Simulation summary

WC run on hexagonal LiNbTe2 (P6_3/mmc, no. 194) finished: elastic stiffness constant C13 = 34.14 GPa, elastic stiffness constant C33 = 76.18 GPa, elastic stiffness constant C44 = 37.40 GPa, ν_H = 0.233, longitudinal wave velocity of the polycrystalline aggregate = 3.958 km s⁻¹, aggregate shear-wave velocity V_S = 2.336 km s⁻¹